Calculated properties

In6SbAs5 (P31m); DFT-PBEsol; ΔE_mix vs. P63mc InSb and P63mc InAs: 6.589 meV atom⁻¹